amorphous-phase In2O3, In atom (neighbours O at 2.01, 2.10, 2.12 and 2.65 Å; nearest metal In at 3.09 Å; 2.46 Å from the defect) with the most spin in its sphere at an O vacancy holding one H (charge 0; as H on metal; the missing O was bonded to 4 In; nearest metals In at 2.4 Å, In at 2.5 Å, In at 2.5 Å, In at 2.5 Å and In at 2.6 Å) / r2SCAN (remark: not checked against measurements; a learned potential made the glass; it may ionize in a larger cell; this method's Ga and In couplings were 30 to 70% too small in two measured radicals; the isotropic part lacks core polarization; this form is never the stable one in HSE06) / isotropic hyperfine constant A_iso of ¹¹⁵In: 3277 MHz / smallest-magnitude principal value of the ¹¹⁵In hyperfine tensor: 3197 MHz / ¹¹⁵In HFCC (intermediate-magnitude principal component): 3201 MHz / A_max(¹¹⁵In) (hyperfine principal value of largest magnitude): 3432 MHz
monoclinic zirconium(IV) oxide (space group P2_1/c), vacancy-lanthanum pair (V(O)–La(Zr)), charge +1, on the O site with 3 Zr at 2.05 to 2.16 Å / r2SCAN (remark: such values missed their lab check) / initial-state O 1s core-level shift ΔEB with respect to the perfect crystal for the atom at 4.7 Å from the defect centre: 0.33 eV / initial-state O 1s core-level shift ΔEB with respect to the perfect crystal for the atom at 5.0 Å from the defect centre: 0.63 eV
NH3 on the (10-15) face of ruthenium precovered by N,N′-dimethylacetamidinate at 2.4 per nm², 1.69 nm² cell, Me-amd: N,N'-dimethylacetamidinate / r²SCAN+rVV10//rev-vdW-DF2 (remark: the same calculation in rev-vdW-DF2 missed its lab check on clean surfaces; the clean surface's cell may differ in width) / shift in adsorption energy vs. the clean surface (positive if weaker): 0.45 eV
clean InN(0001)-(2×2) surface with In adatoms, neutral Sc atom on In's site, 1.30 nm² cell / rev-vdW-DF2//r²SCAN+rVV10 (remark: r2SCAN+rVV10 missed its lab check) / segregation energy E(adatom) − E(L5): 3.41 eV / energy change on moving the solute from the fifth atomic layer to a top-layer site that carries an adatom (negative if favourable): 0.41 eV / E_seg (atomic layer 5 → threefold site in layer 1, negative = favorable): 0.27 eV / segregation energy E_seg in the third atomic layer relative to the fifth (negative if favourable): -0.20 eV
InGaZnO4 (space group P2/m), Mg on Zn's site next to N on O's site, with its cations ordered, on the O site with 2 Ga + 2 Zn neighbours at a mean 1.99 Å, net spin 1 μB at charge +2 and 0 μB at charge +1, in a metastable form at charge +1 / r2SCAN (remark: one charge is never the lowest (negative U); the pair isn't bound at some charges; from an extrapolated curve; such barriers missed their lab check, and real ones can be far lower) / classical barrier for electron capture at charge state +2 (configuration-coordinate diagram): 0.00 eV / Marcus barrier for electron capture in charge state +2: 0.01 eV / Marcus-theory energy barrier to hole capture, initial charge +1: 0.08 eV
bare Ni(111), ordered monolayer of the amine C8H19N (R-NH2 → RNH2*, R = octyl), 3.85 molecules per nm², 1 per cell / rev-vdW-DF2 (remark: not checked against measurements; uncertain by about 0.2 μB) / change in slab spin moment due to the molecular overlayer (ferromagnetic state): -0.2 μB per molecule
the aqueous oxidation of the Ge-Ge bond of Ge(GeH3)2(OH)-GeH3 (a cluster model of germanium) by H2SO5, 3 further explicit waters, etchant at 1 mol/L, its parts already together, one-step oxidation / PBE0-D3(BJ)/SMD//B3LYP-D4 (remark: this method missed its lab check; B3LYP-D4 and ωB97M-V disagree, so the saddle may be misplaced; ωB97M-V's barriers for Ge and SiGe are far above those from measured etch rates) / overall free-energy barrier ΔG‡ (25 °C, largest climb from the reactants or any earlier minimum): 84.5 kJ mol⁻¹ / log10(k_Eyring/s⁻¹) per bond at 25 °C with 1 mol/L pre-associated etchant: -2.0
germanium, molybdenum on a lattice site (Mo(Ge)), in its lowest form at each charge / r2SCAN (remark: the spin is unsure) / V_rel (q = -1, EF = VBM): 4.0 Å³ / relaxation volume in charge state -1 with the Fermi level at the conduction band minimum: -3.4 Å³ / (dE_f/dε_∥)_min over orientations, (001) biaxial strain, tension positive, q = -1, EF = E_VBM: -33 meV/% / largest (most positive) strain derivative of the formation energy among defect orientations, (001) biaxial tension, charge state -1, Fermi level at the valence band maximum: -5 meV/% / strain derivative of the defect formation energy for uniaxial stress along [110] (tensile strain positive), charge state -1, EF at the VBM, minimum over defect orientations: -16 meV/% / max ∂E_form/∂ε for [110] uniaxial stress, tension positive, maximum taken over orientations, charge state q = -1, εF = VBM: -2 meV/%